formula, symmetry, method, remark, result
BO4Ta, I41/a, r2SCAN+rVV10, -, heat of formation -2.80 eV/atom
As6Ca3Mn6Ni, P1, r2SCAN+rVV10, -, heat of formation -0.80 eV/atom
Co4H, P63/mmc, r²SCAN, -, cell volume per atom 8.9 Å^3/atom
Na2HgHfF8, I-4, r²SCAN, -, cell volume per atom 13.3 Å^3/atom
IrK2MnO6, Fm-3m, r2SCAN+U, -, heat of formation -1.41 eV/atom
FeGdIr, Imma, PBE, -, net magnetization 1.58 Bohr magnetons per atom
In3Rh2Ti3, P-62m, r²SCAN, -, cell volume per atom 17.6 Å^3/atom
As2K2NaPr, P-4m2, HSE06, 4f levels left out, calculated direct band gap 1.93 eV
CsPTc, P4/nmm, r²SCAN, -, cell volume per atom 26.9 Å^3/atom
PuS3Sc, Pnma, r2SCAN+rVV10, -, heat of formation -2.17 eV/atom
B14Na2Nb3, P6/mmm, PBE, -, bulk modulus B0 187 GPa
CoFe4Al3O12, R3, r2SCAN+U, -, theoretical density 4.96 g/cc; formation energy ΔEcp relative to the most competing phases 39 meV per atom